Calculated properties

Task: estimate the PBEsol+DMFT result for an As atom occupying a Fe lattice site (As_Fe) in B2 CoFe (substitution level 1/16).
Answer: largest lasting moment of a d shell in the paramagnet 2.466 μB and largest instantaneous moment of a d shell 2.712 μB